First-principles data

formula; symmetry; case; theory; remark; result
clean W(110); -; inhibitor layer of butyltrihydroxysilane (bound by Si(nBu)(OH)3 → SiC4H11O3* + ½ H2), 1.48 nm² cell; rev-vdW-DF2//r2SCAN+rVV10; "r2SCAN+rVV10 missed its lab check on layers' densities and losses; its electronic state is in doubt"; "ΔE per molecule added, θ = 4 → 4.7 nm⁻² -2.51 eV; ΔE per molecule added, θ = 4.7 → 5.4 nm⁻² -1.31 eV; ΔE per molecule added, θ = 5.4 → 6.1 nm⁻² 1.42 eV"
amorphous SiO2 surface with a Si-CH3 density of 4.1 nm⁻²; -; reaction MoCl5 → MoCl4(CH3)* + Cl* (in which the surface's Si-C bond parts, with what it took from the surface in brackets), 1.45 nm² cell; r2SCAN+rVV10; "may include the release of crowding strain; one patch of a glass that a learned potential made; the slab may have a lower form"; d(Cl–Si) of the new bond in the product 2.05 angstrom
bare NiAl(110); -; "surface Al atom (bonded to 6 Ni and 2 Al, and to Cl of the adsorbate; 0.2 Å above the adsorbate-free surface's top heavy atom; one of 4 alike) beside intact adsorbed MoCl5, coverage 1.08 per nm²"; r2SCAN ΔSCF on r2SCAN+rVV10 geometries; "its lab check passed, but had no case like this; may be in another magnetic state"; "binding energy offset of the aluminum 2p3/2 photoemission peak from the substrate's own peak -0.38 eV; Al 2p3/2 BE shift from the substrate line (initial-state part only) 0.49 eV; screening component of the substrate-referenced aluminum 2p3/2 binding-energy shift -0.87 eV"
W at the coincidence interface of Mo(110) with Ti-terminated TiN(111); -; one solute atom per 0.98 nm², matched at 14:13 surface cells, rotated by 0.8°, TiN strained by 0.2% and -2.7%; r²SCAN; "not checked against measurements; an idealized interface, with no sites tried inside the TiN"; ΔE_seg (free surface) for a solute moving from a bulk Mo substitutional site onto the Mo fracture surface, negative if bound 0.01 eV
180° DW on (11-20) in wurtzite-type Al0.917Mg0.042Ti0.042N; -; the armchair inversion boundary, one random arrangement of 240 sites; PBEsol on r2SCAN+rVV10 geometries; not checked against measurements; "E_DW 272 mJ/m²; mean energy barrier for one-step propagation of a planar domain wall 263 mJ/m²"
dissociative attachment of a free electron to IrCl2Br (gas phase, products IrClBr⁻ and Cl); -; -; PBE0-D3(BJ)//ωB97X-D3(BJ); not checked against measurements; thermochemical reaction threshold ΔE(0 K) -0.36 eV
the second transition state in the aqueous cleavage of the Si-N bond of Si(NH2)3-NHSiH3 (a cluster model of silicon nitride) by water (helped by F⁻); -; "3 further explicit waters, etchant at 1 mol/L, associative path; at this point: H transfer"; ωB97M-V/SMD//B3LYP-D4; -; "bond order (Wiberg) of the Si–N linkage to the departing fragment 0.52; IAO net charge q(Si) of the central atom 1.71 e; partial charge on the leaving nitrogen from intrinsic atomic orbital analysis -1.05 e"
triclinic RhBi2; -; r2SCAN structure, axes a < b < c; r2SCAN + Boltzmann transport with a constant mean free path; "this method missed its lab check; without dispersion, so weakly bound layers or chains may lie too far apart; a component's sign depends on the scattering that is assumed; the bands' parts of the mean Hall coefficient nearly cancel, so unequal scattering could change even its sign"; ordinary R_H at 295 K (low-field limit, directional average, negative if electron-like) 9.45 ×10⁻¹⁰ m³/C
am-InGaZnO4; -; "O atom (bonded to 1 In, 1 Ga and 1 Zn; 2.80 Å from the defect) at interstitial H (charge -1; as H on metal; nearest metals Zn at 1.6 Å, Zn at 1.7 Å, Ga at 2.5 Å, Ga at 2.8 Å and In at 3.5 Å)"; HSE06 on r2SCAN geometries; "such values missed their lab check; a learned potential made the glass; usually not the lowest form at this charge; includes a lasting rearrangement of the glass"; oxygen-17 quadrupolar coupling C_Q 4.92 MHz
the Al adatom on Lu-terminated C15 Al2Lu(100); -; ideal cut, lowest-energy termination; RPBE + transition-state theory with r2SCAN vibrations; "the same calculation in r2SCAN missed its lab check on pure metals' adatoms; this ideal face wouldn't be stable in equilibrium"; log₁₀ D_defect (cm²/s, 300 °C, slower of two orthogonal surface axes) -9.1
free-standing ZrO2 slab (parent phase: tetragonal P42/nmc, orientation: (112), cation layers: 8); -; indexed on a 3.6 × 3.6 × 5.2 Å cell, with 1 × (O replaced by 2 Cl) on each face per 37 Å² cell; PBEsol on r2SCAN+rVV10 geometries; "not checked against measurements; it may have no barrier to the lower form; only metastable"; "E_surf (mean of both faces, relative to the crystal and free HCl and H2O at 0 K) 0.5 J/m²; ΔE vs. bulk m-phase (P21/c) and free HCl and H2O at 0 K 222.3 meV per cation; ΔE per O → 2 Cl exchange vs. the bare slab (HCl in, H2O out, negative if favorable) -2.522 eV; absolute difference in E_vac between the top and bottom surfaces 0.00 eV"
freestanding (-111)-oriented monoclinic HfO2 (P21/c) thin film with a thickness of 5 cation layers; -; with 1 × (O replaced by 2 Cl) on each face per 44 Å² cell; one-shot HSE06 on r2SCAN+rVV10 orbitals and geometries; "not checked against measurements; the k-mesh can miss a band edge"; "ionization energy averaged over both surfaces 8.25 eV; E_ea averaged over the two sides 2.95 eV; theoretical E_gap (counting any surface states) 5.3 eV"
clean (0001)-oriented α-Al2O3 surface; -; "surface O atom (bonded to H and 3 Al; donating an H bond to O; 0.1 Å below the adsorbate-free surface's top heavy atom) beside reacted EtCOOH (split into C3H5O2 (on Al) and H (on O)), coverage 0.73 per nm²"; PBEsol ΔSCF on r2SCAN+rVV10 geometries; other products may be lower; "O 1s core-electron binding energy (CEBE) from the adsorbate-free substrate's vacuum level on a scale anchored to one measured line 537.27 eV; binding energy offset of the oxygen 1s photoemission peak from the substrate's own peak 1.80 eV"
gas-phase reaction Ru(EtCp)2 + C6H5OH → Ru(OC6H5)(EtCp) + EtCpH; -; "second reactant: a molecular model of a phenolic hydroxyl; surface modeled: an oxidised carbon mask, or a resist; EtCpH: 1-ethylcyclopentadiene"; ωB97X-D3(BJ); -; "H–C internuclear separation for the new bond in the second-listed product 1.11 angstrom; Mayer bond order (MBO) of the newly formed H–C bond in the second product 0.92"
gaseous GeCl(OH)2; -; name: chlorodihydroxogermanium; ωB97M-V//ωB97X-D3(BJ); -; "Ge 4s contribution to the hole orbital after ionisation without geometry relaxation 28 %; O 2p contribution to the hole orbital after ionisation without geometry relaxation 26 %; Ge 4p contribution to the hole orbital after ionisation without geometry relaxation 23 %; Cl 3p contribution to the hole orbital after ionisation without geometry relaxation 17 %; ionized-orbital character not attributable to occupied free-atom shells (vertical ionization) 5 %; r_rms of the orbital vacated on vertical ionisation 1.8 angstrom"
gaseous AlCl3(NHMe2); -; name: trichloro(dimethylamine)aluminium; ωB97X-D3(BJ); -; ZPE correction 2.780 eV
bare Cu(111); -; "C atom (in C3H7Cl2Si; bonded to 2 H and 2 C) of reacted Si(nPr)Cl3 (split into C3H7Cl2Si (on Cu) and Cl (on Cu)), coverage 1.14 per nm²"; r2SCAN+rVV10; other products may be lower; "shortest C–H bond length 1.09 angstrom; largest bonded C–H distance 1.11 angstrom; C–C bond length 1.52 angstrom; vertical position with respect to the top non-H surface atom prior to adsorption 3.2 angstrom"
sphalerite-type GaN with 12.5% Be occupancy of the cation sites and a compensating vacancy fraction of 4.17% on the N sites; -; stress-free, one quasi-random Ga42Be6N46 cell; HSE06 on r2SCAN+rVV10 geometries; this method missed its lab check; theoretical E_gap (counting any defect levels) 2.3 eV
aluminum nitride; -; Y at the Al position, in its lowest form at each charge; HSE; not checked against measurements; "V_rel (q = +1, E_F = VBM) 12.2 Å³; relaxation volume in charge state +1 with the Fermi level at the conduction band minimum 19.2 Å³; strain derivative of the defect formation energy, dE_f/dε, for biaxial tension in the (001) plane, q = +1, E_F at the VBM -186 meV/%; dE_f/dε for uniaxial stress ∥ [100] (ε > 0 in tension, q = +1, E_F = E_VBM, min. over orientations) -70 meV/%; formation energy change per unit tensile strain under [100] uniaxial stress, highest value over orientations, q = +1, E_F at the valence band maximum -58 meV/%"
the gas-phase reaction Zr(OiPr)4 + H2S → Zr(OiPr)3(SH) + iPrOH; -; -; ωB97M-V//PBE0-D3(BJ); "not checked against measurements; the saddle lies below the separated products; the barrier from the reactants' complex may be much higher"; "ΔH^‡ at 298 K for one step, referenced to isolated reactants 9.2 kJ/mol; Gibbs free energy of activation at 298 K and 1 bar (one step, relative to separated reactants) 64 kJ/mol; Gibbs free energy of activation at 500 K and 1 bar (one step, relative to separated reactants) 102 kJ/mol; Gibbs free energy of activation at 700 K and 1 bar (one step, relative to separated reactants) 139 kJ/mol"
surface reaction RhH(PF3)4_ads → RhH(PF3)3_ads + PF3_ads over Rh(111); -; -; harmonic transition-state theory on rev-vdW-DF2; "this method missed its lab check on barriers; no saddle was found on the path"; "log10 of the reverse rate constant in s⁻¹ at 300 °C, per site at unit coverages -10.0; reactive sticking coefficient at 300 °C (log10) 0.0"
wurtzite ZnO; P63mc; Se on O's site, neutral; r2SCAN + T-matrix; not checked against measurements; frequency of resonant phonon scattering 2.1 THz
the gas-phase ion-pair formation e⁻ + GeF2Br2 → GeF2Br⁺ + Br⁻ + e⁻; -; -; r2SCAN-D4//ωB97X-D3(BJ); not checked against measurements; thermochemical reaction threshold ΔE(0 K) 9.19 eV
loss of one H atom from adsorbed CH2CCHCH to the Ir(111) surface, leaving CH2CCHC* and H*; -; -; optB88-vdW//rev-vdW-DF2; not checked against measurements; reaction energy with each species adsorbed separately 0.04 eV
gas-phase dissociative electron attachment e⁻ + SnMeBr3 → SnMeBr2 + Br⁻; -; -; r2SCAN-D4//ωB97X-D3(BJ); not checked against measurements; thermochemical reaction threshold ΔE(0 K) -0.18 eV
the reaction Mo(CH2CHCH2)* + H* → Mo* + CH3CHCH2* on Mo(321); -; -; rev-vdW-DF2; "the saddle is only one stage's, and another may be higher; DFT didn't follow the whole path"; "TS Mo···C distance (bond cleavage) 2.40 angstrom; d_TS(C-H), forming bond 1.54 angstrom; abs(ν_imag) at the TS, rigid slab 1021 cm-1; transition-state net Bader charge of the adsorbate -0.74 e; ZPE difference between transition state and initial state -0.02 eV"
a-In–Ga–Zn–O with cation ratio In:Ga:Zn = 5:1:6; -; "Zn atom (bonded to 5 O; to 4 O without the defect; 2.92 Å from the defect) at an O vacancy (charge 0; the missing O was bonded to 2 In and 2 Zn; nearest metals Zn at 2.1 Å, In at 2.3 Å, Zn at 2.3 Å, In at 2.5 Å and Zn at 2.9 Å)"; HSE06 on r2SCAN geometries; "such values missed their lab check; a learned potential made the glass; it may ionize in a larger cell"; ⁶⁷Zn C_Q 15.3 MHz
H elimination from the CH3CH(CH2)CH3 ligand of Ta(CH3CH(CH2)CH3)F4* to give Ta(CH3C(CH2)CH3)F4* and H* on Al-terminated Al3Ta(110); -; -; rev-vdW-DF2; the barrier may be too low, as DFT didn't follow the whole path; "TS C···H distance (bond cleavage) 1.53 angstrom; abs(ν_imag) at the TS, rigid slab 520 cm-1; transition-state net Bader charge of the adsorbate -1.85 e; ZPE difference between transition state and initial state -0.13 eV"
gaseous CF3CHFCF3; -; name: 1,1,1,2,3,3,3-heptafluoropropane; r2SCAN-D4//ωB97X-D3(BJ); -; ionization energy (adiabatic) 11.82 eV
In/Nb co-substituted Pca2₁ ZrO2 (In on 3.12% of cation sites, Nb on 3.12% of cation sites); -; stress-free, one quasi-random Zr30InNbO64 cell; r2SCAN+rVV10; -; "V per cation 33.86 Å³; mean polar displacement of the anions from their fluorite sites 0.287 angstrom"
amorphous ternary oxide containing gallium and zinc in a mole ratio of 1 to 5; -; Zn atom (bonded to 4 O at 1.93 to 2.07 Å), defect-free, quenched sample 1; HSE06 on r2SCAN geometries; "such values missed their lab check; a learned potential made the glass"; ⁶⁷Zn C_Q 13.6 MHz
decomposition CH3F* → CH3* + F* over Si-terminated IrSi(011), indexed with b < a < c; -; -; harmonic transition-state theory on r2SCAN+rVV10//rev-vdW-DF2; "the same calculation in rev-vdW-DF2 missed its lab check on barriers; a structure isn't fully relaxed"; "log10 of the forward rate coefficient in s⁻¹ at 200 °C 9.0; log10 of the forward rate coefficient in s⁻¹ at 300 °C 9.6; log10 of the forward rate coefficient in s⁻¹ at 400 °C 10.1; log10 of the reverse rate constant in s⁻¹ at 300 °C, per site at unit coverages -15.4; reactive sticking coefficient at 300 °C (log10) -1.4"